* Sc2InAlO6 in R3, at 4 GPa: r2SCAN+D3(BJ)-ATM average high-frequency dielectric constant 4.078, direction-averaged n(0) 2.019, optical birefringence (extraordinary minus ordinary) -0.057
* zinc-blende InP in F-43m: PBEsol (remark: doubtful) average high-frequency dielectric constant 12.13, direction-averaged n(0) 3.483 [observed: electronic permittivity = 9.52 (300 K), refractive index = 3.549 (at 619.9 nm, spectroscopic ellipsometry)]
* 3R-CuRhO<sub>2</sub>: PBEsol (remark: doubtful) average high-frequency dielectric constant 12.01, direction-averaged n(0) 3.465
* MgIn<sub>2</sub>HfO<sub>6</sub> in P-3m1, +0.75% uniaxial strain parallel to [11-20]: r2SCAN+D3(BJ)-ATM average high-frequency dielectric constant 4.348, direction-averaged n(0) 2.085